Computed values

Q: What does rev-vdW-DF2 give for CH$_3$CH$_2$I* → CH$_2$CH$_2$I* + H* on Ru(0001) precovered with 4.9 C$_2$H$_5$/nm² (in-plane cell area 1.02 nm²) (remark: this method missed its lab check on clean surfaces' barriers; the layer has a lower arrangement that the search missed; the barrier may be too high, as the path starts above the reactants' lowest state; the search may have missed a lower arrangement of the layer; the clean surface's value is doubtful)?
A: The transition-state energy relative to that on the clean surface, both referenced to the gas phase is 1.59 eV.